{"formula": "hexagonal 2H-MoTe2 (P63/mmc) with Te sites 2.08% occupied by Se (5.4×10²⁰ dopants/cm³)", "case": "layered bulk crystal, periodically repeated neutral dopants, lattice parameters fixed at the undoped r2SCAN+rVV10 values", "xc": "r2SCAN+rVV10", "remark": "not checked against measurements", "mean linear lattice strain if the cell were freed [%]": -0.115, "lattice strain along c if the cell were freed [%]": -0.049, "lattice strain perpendicular to c if the cell were freed [%]": -0.149, "linear lattice strain per dopant density [Å³]": -2.13, "calculated change in the band gap from the dopants' lattice strain alone [eV]": 0.001}
{"formula": "N-site-doped AlN (P63mc, [As]/([As]+[N]) = 2.78%, N_As = 1.3×10²¹ cm⁻³)", "case": "periodic dopants in charge state q = 0, undoped lattice parameters from r2SCAN", "xc": "r²SCAN", "remark": "not checked against measurements", "mean linear lattice strain if the cell were freed [%]": 0.812, "lattice strain along c if the cell were freed [%]": 0.817, "lattice strain perpendicular to c if the cell were freed [%]": 0.810, "linear lattice strain per dopant density [Å³]": 6.09, "calculated change in the band gap from the dopants' lattice strain alone [eV]": -0.223}
{"formula": "cubic ZnS (F-43m) with Ga on 3.12% of the Zn sites (8.0×10²⁰ cm⁻³)", "case": "periodic array of neutral dopants, at the undoped r2SCAN lattice", "xc": "r²SCAN", "remark": "not checked against measurements", "mean linear lattice strain if the cell were freed [%]": 0.254, "linear lattice strain per dopant density [Å³]": 3.18, "calculated change in the band gap from the dopants' lattice strain alone [eV]": -0.035}
{"formula": "MgZnO2 (Pmc21) with In on 3.12% of the Zn sites (6.6×10²⁰ cm⁻³)", "case": "ordered alloy, periodic array of neutral dopants, at the undoped r2SCAN lattice", "xc": "r²SCAN", "remark": "not checked against measurements", "mean linear lattice strain if the cell were freed [%]": 0.244, "lattice strain along a if the cell were freed [%]": 0.233, "lattice strain along b if the cell were freed [%]": 0.270, "lattice strain along c if the cell were freed [%]": 0.228, "linear lattice strain per dopant density [Å³]": 3.68, "calculated change in the band gap from the dopants' lattice strain alone [eV]": -0.023}
{"formula": "Sb-doped GaN (P63mc, 1.39% of N sites substituted, 6.1×10²⁰ cm⁻³)", "case": "periodic dopants in charge state q = 0, undoped lattice parameters from r2SCAN", "xc": "r²SCAN", "remark": "not checked against measurements", "mean linear lattice strain if the cell were freed [%]": 0.491, "lattice strain along c if the cell were freed [%]": 0.531, "lattice strain perpendicular to c if the cell were freed [%]": 0.471, "linear lattice strain per dopant density [Å³]": 8.05, "calculated change in the band gap from the dopants' lattice strain alone [eV]": -0.101}
{"formula": "anatase TiO2 (I41/amd) with Si on 1.56% of the Ti sites (4.6×10²⁰ cm⁻³)", "case": "periodic array of neutral dopants, at the undoped r2SCAN lattice", "xc": "r²SCAN", "remark": "not checked against measurements", "mean linear lattice strain if the cell were freed [%]": -0.132, "lattice strain along c if the cell were freed [%]": -0.130, "lattice strain perpendicular to c if the cell were freed [%]": -0.133, "linear lattice strain per dopant density [Å³]": -2.89, "calculated change in the band gap from the dopants' lattice strain alone [eV]": 0.005}
{"formula": "Zn-doped AlP (F-43m, 3.8×10²⁰ cm⁻³, 1.56% of Al sites substituted)", "case": "periodic dopants in charge state q = 0, undoped lattice parameters from r2SCAN", "xc": "r²SCAN", "remark": "not checked against measurements", "mean linear lattice strain if the cell were freed [%]": -0.007, "linear lattice strain per dopant density [Å³]": -0.18, "calculated change in the band gap from the dopants' lattice strain alone [eV]": 0.000}
{"formula": "BN in the cubic F-43m structure with 6.25% of the N atoms replaced by O (5.3×10²¹ cm⁻³)", "case": "periodic dopants in charge state q = 0, undoped lattice parameters from r2SCAN", "xc": "r²SCAN", "remark": "not checked against measurements", "mean linear lattice strain if the cell were freed [%]": 0.222, "linear lattice strain per dopant density [Å³]": 0.42, "calculated change in the band gap from the dopants' lattice strain alone [eV]": -0.009}
{"formula": "Ge-doped BP (F-43m, 6.7×10²⁰ cm⁻³, 1.56% of B sites substituted)", "case": "periodic dopants in charge state q = 0, undoped lattice parameters from r2SCAN", "xc": "r²SCAN", "remark": "not checked against measurements", "mean linear lattice strain if the cell were freed [%]": 0.301, "linear lattice strain per dopant density [Å³]": 4.50, "calculated change in the band gap from the dopants' lattice strain alone [eV]": 0.012}
{"formula": "Te-doped InN (P63mc, 2.78% of N sites substituted, 8.9×10²⁰ cm⁻³)", "case": "periodic dopants in charge state q = 0, undoped lattice parameters from r2SCAN", "xc": "r²SCAN", "remark": "not checked against measurements", "mean linear lattice strain if the cell were freed [%]": 0.862, "lattice strain along c if the cell were freed [%]": 0.995, "lattice strain perpendicular to c if the cell were freed [%]": 0.795, "linear lattice strain per dopant density [Å³]": 9.68}
{"formula": "InAlP2 (P-4m2) with Si on 3.12% of the P sites (6.8×10²⁰ cm⁻³)", "case": "ordered alloy, periodic array of neutral dopants, at the undoped r2SCAN lattice", "xc": "r²SCAN", "remark": "not checked against measurements", "mean linear lattice strain if the cell were freed [%]": 0.127, "lattice strain along c if the cell were freed [%]": 0.465, "lattice strain perpendicular to c if the cell were freed [%]": -0.042, "linear lattice strain per dopant density [Å³]": 1.87, "calculated change in the band gap from the dopants' lattice strain alone [eV]": -0.011}
{"formula": "Sc-doped GaSb (F-43m, 5.5×10²⁰ cm⁻³, 3.12% of Ga sites substituted)", "case": "neutral dopants in a periodic supercell, undoped r2SCAN+rVV10 lattice parameters", "xc": "r²SCAN", "mean linear lattice strain if the cell were freed [%]": 0.281, "linear lattice strain per dopant density [Å³]": 5.12}
{"formula": "cadmium-doped Si3Ge (P-4m2) containing 7.5×10²⁰ cm⁻³ of substitutional Cd_Ge (6.25% of that sublattice)", "case": "chemically ordered alloy, periodic neutral impurities, r2SCAN lattice of the undoped host", "xc": "r²SCAN", "remark": "not checked against measurements", "mean linear lattice strain if the cell were freed [%]": 0.194, "lattice strain along c if the cell were freed [%]": 0.652, "lattice strain perpendicular to c if the cell were freed [%]": -0.035, "linear lattice strain per dopant density [Å³]": 2.58, "calculated change in the band gap from the dopants' lattice strain alone [eV]": -0.022}
{"formula": "Si-doped GaP (F-43m, 3.9×10²⁰ cm⁻³, 1.56% of P sites substituted)", "case": "periodic dopants in charge state q = 0, undoped lattice parameters from r2SCAN", "xc": "r²SCAN", "remark": "not checked against measurements", "mean linear lattice strain if the cell were freed [%]": 0.046, "linear lattice strain per dopant density [Å³]": 1.19, "calculated change in the band gap from the dopants' lattice strain alone [eV]": 0.002}
{"formula": "GaAlAs2 (P-4m2) with C on 6.25% of the Al sites (6.8×10²⁰ cm⁻³)", "case": "ordered alloy, periodic array of neutral dopants, at the undoped r2SCAN lattice", "xc": "r²SCAN", "remark": "not checked against measurements", "mean linear lattice strain if the cell were freed [%]": -0.440, "lattice strain along c if the cell were freed [%]": -0.444, "lattice strain perpendicular to c if the cell were freed [%]": -0.438, "linear lattice strain per dopant density [Å³]": -6.44, "calculated change in the band gap from the dopants' lattice strain alone [eV]": 0.042}
{"formula": "InAlP2 (P-4m2) with Sn on 6.25% of the Al sites (6.8×10²⁰ cm⁻³)", "case": "ordered alloy, periodic array of neutral dopants, at the undoped r2SCAN lattice", "xc": "r²SCAN", "remark": "not checked against measurements", "mean linear lattice strain if the cell were freed [%]": 0.362, "lattice strain along c if the cell were freed [%]": 0.243, "lattice strain perpendicular to c if the cell were freed [%]": 0.422, "linear lattice strain per dopant density [Å³]": 5.33, "calculated change in the band gap from the dopants' lattice strain alone [eV]": 0.025}
{"formula": "Si (Fd-3m) with Mg on 3.12% of the Si sites (1.5×10²¹ cm⁻³)", "case": "periodic array of neutral dopants, at the undoped r2SCAN lattice", "xc": "r²SCAN", "mean linear lattice strain if the cell were freed [%]": 0.556, "linear lattice strain per dopant density [Å³]": 3.59}
{"formula": "SrTiO3 in the cubic Pm-3m structure with 12.5% of the Ti atoms replaced by Ge (2.1×10²¹ cm⁻³)", "case": "periodic dopants in charge state q = 0, undoped lattice parameters from r2SCAN", "xc": "r²SCAN", "remark": "not checked against measurements", "mean linear lattice strain if the cell were freed [%]": -0.332, "linear lattice strain per dopant density [Å³]": -1.58, "calculated change in the band gap from the dopants' lattice strain alone [eV]": 0.022}
{"formula": "I-doped ZnTe (F-43m, 5.6×10²⁰ cm⁻³, 3.12% of Te sites substituted)", "case": "neutral dopants in a periodic supercell, undoped r2SCAN+rVV10 lattice parameters", "xc": "r²SCAN", "remark": "not checked against measurements; rough, as the carriers share unlike valleys", "mean linear lattice strain if the cell were freed [%]": 0.333, "linear lattice strain per dopant density [Å³]": 5.99, "calculated change in the band gap from the dopants' lattice strain alone [eV]": -0.051}
{"formula": "cubic BN (F-43m) with Be on 3.12% of the B sites (2.7×10²¹ cm⁻³)", "case": "periodic array of neutral dopants, at the undoped r2SCAN lattice", "xc": "r²SCAN", "remark": "not checked against measurements", "mean linear lattice strain if the cell were freed [%]": 0.225, "linear lattice strain per dopant density [Å³]": 0.85, "calculated change in the band gap from the dopants' lattice strain alone [eV]": -0.009}